DFT results

Formula; Case; Theory; Remark; Result
indium zinc oxide (amorphous, 2 In per 1 Zn); nearest metal to an H on metal at an O vacancy holding two H (charge +2); r²SCAN; "such values missed their lab check, which had only other elements; a learned potential made the glass; some sites include a lasting rearrangement of the glass"; "¹¹⁵In C_Q magnitude (mean of 6 In sites) 235 MHz; min abs(C_Q) for ¹¹⁵In over 6 sites where that atom is In 181 MHz; largest ¹¹⁵In NMR quadrupolar coupling magnitude C_Q among 6 sites where the atom in question is indium 358 MHz; variability (1 SD) in the magnitude of the ¹¹⁵In QCC (C_Q) across 6 In-occupied sites 64 MHz"
indium zinc oxide (amorphous, 5 In per 1 Zn); nearest metal to an H on metal at interstitial H (charge -1); r²SCAN; "such values missed their lab check, which had only other elements; a learned potential made the glass; some sites aren't minima in HSE06; some sites include a lasting rearrangement of the glass; most sites probably have a lower form"; "¹¹⁵In C_Q magnitude (mean of 25 In sites) 234 MHz; min abs(C_Q) for ¹¹⁵In over 25 sites where that atom is In 80 MHz; largest ¹¹⁵In NMR quadrupolar coupling magnitude C_Q among 25 sites where the atom in question is indium 474 MHz; variability (1 SD) in the magnitude of the ¹¹⁵In QCC (C_Q) across 25 In-occupied sites 90 MHz; site-averaged ¹¹⁵In quadrupolar coupling magnitude abs(C_Q) over 6 sites bonded to 4 O and 1 H 223 MHz; site-averaged ¹¹⁵In quadrupolar coupling magnitude abs(C_Q) over 18 sites bonded to 5 O and 1 H 224 MHz"
indium gallium oxide (amorphous, 2 In per 1 Ga); metal with a share of the trapped electrons at an O vacancy (charge 0); HSE06 on r2SCAN geometries; "such values missed their lab check, which had only other elements; a learned potential made the glass; some sites may ionize in a larger cell; some sites aren't minima in HSE06; some sites include a lasting rearrangement of the glass"; "¹¹⁵In C_Q magnitude (mean of 40 In sites) 225 MHz; min abs(C_Q) for ¹¹⁵In over 40 sites where that atom is In 28 MHz; largest ¹¹⁵In NMR quadrupolar coupling magnitude C_Q among 40 sites where the atom in question is indium 424 MHz; variability (1 SD) in the magnitude of the ¹¹⁵In QCC (C_Q) across 40 In-occupied sites 95 MHz; 5-site mean of the magnitude of C_Q = eQV_zz/h for In-115 bound to 3 O 296 MHz; 16-site mean of the magnitude of C_Q = eQV_zz/h for In-115 bound to 4 O 242 MHz"
amorphous In-Ga-Zn oxide (In:Ga:Zn = 1:1:2); metal with a share of the trapped electrons at an O vacancy (charge 0); LAK on r2SCAN geometries; "such values missed their lab check, which had only other elements; a learned potential made the glass; some sites may ionize in a larger cell; some sites aren't minima in HSE06; some sites include a lasting rearrangement of the glass"; "¹¹⁵In C_Q magnitude (mean of 17 In sites) 265 MHz; min abs(C_Q) for ¹¹⁵In over 17 sites where that atom is In 94 MHz; largest ¹¹⁵In NMR quadrupolar coupling magnitude C_Q among 17 sites where the atom in question is indium 438 MHz; variability (1 SD) in the magnitude of the ¹¹⁵In QCC (C_Q) across 17 In-occupied sites 103 MHz; 12-site mean of the magnitude of C_Q = eQV_zz/h for In-115 bound to 4 O 273 MHz; 3-site mean of the magnitude of C_Q = eQV_zz/h for In-115 bound to 5 O 179 MHz"
a-In–Ga–Zn–O with cation ratio In:Ga:Zn = 3:2:1; "metal with a share of the trapped electrons at an O vacancy holding one H (charge -1; with two electrons trapped on metals)"; r²SCAN; "such values missed their lab check, which had only other elements; a learned potential made the glass; most sites may ionize in a larger cell; some sites include a lasting rearrangement of the glass; most sites are probably less stable than at charge +1"; "¹¹⁵In C_Q magnitude (mean of 39 In sites) 249 MHz; min abs(C_Q) for ¹¹⁵In over 39 sites where that atom is In 129 MHz; largest ¹¹⁵In NMR quadrupolar coupling magnitude C_Q among 39 sites where the atom in question is indium 422 MHz; variability (1 SD) in the magnitude of the ¹¹⁵In QCC (C_Q) across 39 In-occupied sites 80 MHz; 10-site mean of the magnitude of C_Q = eQV_zz/h for In-115 bound to 3 O 321 MHz; 14-site mean of the magnitude of C_Q = eQV_zz/h for In-115 bound to 4 O 242 MHz"